With r2SCAN meta-GGA, we obtain for SrCdSn (P-62m) a volume of 29.2 Å³/atom.